Calculated properties

| Formula | Space group | Case | Theory | Remark | Result |
|---|---|---|---|---|---|
| trigonal ordered Si0.5Sn0.5 | P3m1 | neutral Sn vacancy (site 4 of 4), 32-site supercell | N12 | - | computed energy separation between the highest filled and lowest empty states 0.000 eV |
| Na2TlAs | P21/m | neutral Na interstitial, 32-atom cell | DFT-HSE06 | - | computed energy separation between the highest filled and lowest empty states 0.000 eV |
| scheelite-type calcium molybdenum oxide | I41/a | Lu dopant on a Mo site, 1-in-8 replacement | DD-RSH-CAM | - | computed energy separation between the highest filled and lowest empty states 2.009 eV; total spin magnetic moment of the cell 3 μ_B; largest local spin magnetic moment μ_spin 0.668 μ_B |
| trigonal In2AlAsSb2 | P3m1 | neutral Sb vacancy (site 3 of 4), 36-site supercell | DFT-r2SCAN | - | computed energy separation between the highest filled and lowest empty states 0.000 eV |
| tetragonal LaBiTe | P4/nmm | Se dopant on a Te site, 1-in-8 replacement | DFT-HSE06 | - | computed energy separation between the highest filled and lowest empty states 0.000 eV |
| Cd3ZnSn2O8 | Pm | neutral Sn vacancy (site 1 of 2), 28-atom cell | HISS | - | computed energy separation between the highest filled and lowest empty states 1.180 eV; total spin magnetic moment of the cell 4 μ_B; largest local spin magnetic moment μ_spin 0.894 μ_B |
| trigonal Ca3Cu2Zn2P4 | P-3m1 | - | DFT-r2SCAN | - | computed energy separation between the highest filled and lowest empty states 0.179 eV; computed largest eigenvalue gap in the neighborhood of the Fermi level 0.201 eV |
| antifluorite dimagnesium silicide | - | Ni dopant on a Mg site, 1-in-16 replacement | HSE03 | doubtful: the moment doesn't fit the electron count, so bands are partly filled on this k-mesh | computed energy separation between the highest filled and lowest empty states 0.000 eV; total spin magnetic moment of the cell 0.750 μ_B; largest local spin magnetic moment μ_spin 0.400 μ_B |